Computed values

hybrid DFT (HSE06) run on ZnSbO3 (R3) finished: calculated VBM–CBM gap = 2.28 eV
r²SCAN+rVV10 run on tetragonal scandium telluride Sc10Te19 (P4_2/n, tetragonal) finished: net magnetic moment μ = 0.00 μB/atom
DFT (r2SCAN) run on tetragonal MgPd2Al intermetallic (P4/mmm, tetragonal), (001) face finished: surface energy per unit area = 1.49 J m-2
r²SCAN+rVV10 run on monoclinic BeGeAsP (Cc, monoclinic), (021) face (remark: may be polar) finished: surface energy per unit area = 1.28 J m-2
derived from HSE06, and from the study of doping limits (r²SCAN, against HSE06's band edges) run on tetragonal copper cadmium gallium telluride CuCd2GaTe4 (I-4, tetragonal) finished: width of the Fermi-level window between the doping limits = 0.81 eV
DFT (PBEsol) run on Ba3La8CuF32 (Cm) (remark: the magnetic order is undecided) finished: net magnetic moment μ = 0.02 μB/atom
DFT (r2SCAN) run on ScHf2Sn (Cmcm), interstitial O finished: binding energy of a single interstitial O atom = 5.66 eV, volume occupied by a single inserted O atom = -0.5 Å^3, ΔM_tot of the cell on adding one O atom = 0.00 μ_B
DFT (r2SCAN) run on orthorhombic Ca3Pd3In intermetallic (Cmcm, orthorhombic) finished: volume = 23.3 Å³/atom